Computed values

compound, system, functional, remark, ²H quadrupole coupling constant C_Q [MHz], η (EFG)
a-InGaZnO4 obtained at a quenching rate of 3 K ps⁻¹, "H atom (neighbours Ga at 1.63 Å (which has 3 O), In at 2.13 Å (5 O); nearest O at 2.55 and 2.68 Å) at interstitial H (charge -1; as H on metal; nearest metals Ga at 1.6 Å, In at 2.1 Å, Zn at 2.6 Å, Zn at 3.2 Å and Zn at 3.3 Å)", HSE06 on r2SCAN geometries, "such values missed their lab check, which had only other elements; a learned potential made the glass; usually not the lowest form at this charge; includes a lasting rearrangement of the glass", 0.057, 0.43